{"compound": "amorphous InGaZnO4", "system": "O atom (bonded to 2 In and 2 Ga; to 1 In and 2 Ga without the defect; 3.25 Å from the defect) at an O vacancy holding two H (charge +2; as one H on metal and a hydroxyl; the missing O was bonded to 2 Ga and 1 Zn; nearest metals Ga at 1.8 Å, Ga at 1.9 Å, Zn at 2.5 Å, Zn at 3.9 Å and Ga at 3.9 Å)", "method": "r²SCAN", "remark": "such values missed their lab check; a learned potential made the glass", "¹⁷O quadrupole coupling constant (C_Q) [MHz]": -2.99, "quadrupolar asymmetry parameter ηQ": 0.62}